Compound; Symmetry; Case; Functional; Remark; a_iso(⁶⁷Zn) [MHz]; ⁶⁷Zn dipolar hyperfine coupling T (A∥ = a_iso + 2T) [MHz]
alpha-Al2O3; R-3c; defect pair of substitutional Zn on the Al site and an Al-site vacancy, charge -2, spin 1, about C1 symmetry, nucleus: Zn with 6 O at 1.93 to 2.20 Å, part of the defect, 3.75 Å from the atom with the most spin; DD-PBE0 on HSE06 geometries; the isotropic part lacks core polarization; -11.2; 1.62
monoclinic Ga2O3; -; defect pair of substitutional In on the Ga site and substitutional Zn on the Ga site, charge 0, spin 1/2, on the Ga site with 4 O at a mean 1.84 Å and the Ga site with 6 O at a mean 2.00 Å, about Cs symmetry, nucleus: Zn with 4 O at 1.88 to 2.02 Å, part of the defect, 2.02 Å from the atom with the most spin; r2SCAN on HSE06 geometries; the isotropic part lacks core polarization; -26.4; 5.33
wurtzite ZnO; P63mc; Na on Zn's site next to S on O's site, charge 0, spin 1/2, about C3v symmetry, nucleus: Zn with 4 O at 1.96 to 1.98 Å, 4.58 Å from the atom with the most spin, mean of 6 alike; r2SCAN on HSE06 geometries; "this charge is never the stable one; the isotropic part lacks core polarization"; -2.98; 0.31